Computed values

- D019 Fe3Ge (P63/mmc), Co_Ge, 1/6 substitution: GGA-PBEsol lattice constant a 5.036 Å, lattice constant c 4.095 Å, mean distance from the doped site to its 12 nearest neighbours 2.502 Å, change in volume per atom -1.936 %